Crystal; Space group; Method; Result
V3O5; P-1; r²SCAN+U shifted to the HSE06 gap; "refractive index at 589 nm (at 22° from b) 3.02; refractive index at 589 nm (at 29° from c) 3.13; refractive index at 589 nm (at 57° from a) 3.74"
C13H15N3O2; P2_1/m; r²SCAN+rVV10 shifted to the HSE06 gap; "refractive index at 589 nm (along b) 1.57; refractive index at 589 nm (at 27° from a) 1.86; refractive index at 589 nm (at 15° from c) 1.89"